Calculated properties

With r²SCAN, we obtain for Mg4B2O3 [P-3m1] an incompressibility of 159 GPa.
Calculations on monoclinic Cs₃K₃Pd₂PtC₆ [Cm, monoclinic] with r²SCAN yield an incompressibility of 34 GPa.
With r²SCAN+rVV10, we obtain for cubic magnesium polonide (MgPo) [F4̄3m, cubic] an incompressibility of 33 GPa.
Calculations on monoclinic Rb₄KTlCd₂Ga₂Se₈ [P2₁, monoclinic] with r²SCAN yield an incompressibility of 18 GPa.
Calculations on B2S3 [Imm2] with r²SCAN yield an incompressibility of 85 GPa.
Calculations on NbMoF8 [Cmmm] with r²SCAN+U+rVV10 yield an incompressibility of 67 GPa.
Calculations on Cu3O2 [Cmmm] with r²SCAN+U yield an incompressibility of 85 GPa.
Calculations on orthorhombic La₂MgO₄ [Pbam, orthorhombic] with r²SCAN yield an incompressibility of 126 GPa.
Calculations on AuAlTe2 [I-42d] with r²SCAN+rVV10 yield an incompressibility of 59 GPa.
With r²SCAN+rVV10, we obtain for tetragonal Nb₆Bi₂O [P4̄m2, tetragonal] an incompressibility of 170 GPa.
Calculations on cubic LiAgTe [F4̄3m, cubic] with r²SCAN+rVV10 yield an incompressibility of 43 GPa.
With r²SCAN+rVV10, we obtain for rhombohedral YInTe₂ [R3̄m, rhombohedral] an incompressibility of 34 GPa.
With r²SCAN, we obtain for orthorhombic V₃CAs [Cmcm, orthorhombic] an incompressibility of 201 GPa.
With r²SCAN+D4, we obtain for trigonal Y₂ScC₂ [P3̄m1, trigonal] an incompressibility of 61 GPa.
With GGA-PBEsol, we obtain for Ra8Hg4Sn3Bi [Pm-3m] an incompressibility of 26 GPa.
With r²SCAN+rVV10, we obtain for tetragonal Nb₅Ni₄P₄ [I4/m, tetragonal] an incompressibility of 233 GPa.